[transition-state theory on HSE06-D3(BJ)//r2SCAN+rVV10] otherwise H-covered Si(001)-2×1 with rebonded SB steps, reaction GeH3CH3(g) → GeH2CH3* + H* (dissociative adsorption) at two neighbouring rebonded atoms at a step's foot (bare Si and bare Si), 4.73 nm² cell (remark: r2SCAN+rVV10 missed its lab check on barriers): log10 of the reaction rate per free site in s⁻¹ from the gas at 1 Torr and 400 °C = 4.4, log10 of the reaction rate per free site in s⁻¹ from the gas at 1 Torr and 600 °C = 3.9, log10 of the reaction rate per free site in s⁻¹ from the gas at 1 Torr and 800 °C = 3.6, log10 of the reaction rate per free site in s⁻¹ from the gas at 1 Torr and 1000 °C = 3.4, log10 of the surface reaction rate constant in s⁻¹, starting from the adsorbed state, at 400 °C = 11.4, log10 of the surface reaction rate constant in s⁻¹, starting from the adsorbed state, at 600 °C = 11.6
[rev-vdW-DF2] SiH4 adsorbed on Ni-terminated δ-Ni2Si(100) (axes b < a < c): closest Si(ads)–Ni(surf) contact = 2.35 Å, closest H(ads)–Ni(surf) contact = 1.52 Å, largest Si-H bond length inside the adsorbate = 1.79 Å
[CCSD(T)//ωB97X-D3(BJ)] gas-phase dissociation GeMe(NH2) → Ge(NH2) + CH3 (remark: not checked against measurements): D_0 = 2.74 eV
[B3LYP-D4/C-PCM] the third transition state in the aqueous cleavage of the Si-O bond of SiF3-OSiH3 (a cluster model of SiO2) by HF with acetic acid, 3 further explicit waters, etchant at 1 mol/L, its parts already together, associative path; at this point: Si-O breaks: interatomic distance r(Si-O) for the bond to the departing group = 3.064 Å, magnitude of the imaginary vibrational frequency = 69 cm^-1